Simulation summary

compound & system & functional & remark & number of Bader electrons that the electrode gains from the defect & length of the O atom's shortest bond, to Hf [Å] & Bader charge of the O atom [e] \\
\hline
interstitial O in a stack of monoclinic HfO2(010) between TiN(001) electrodes & 2.1 Å from the electrode's outer plane at interface 2, 9.4×10¹³ per cm² & r2SCAN & one site in one model; the defect moves or rebonds away from this site; includes another atom's leaving its site & -0.04 & 2.1 & -1.37 \\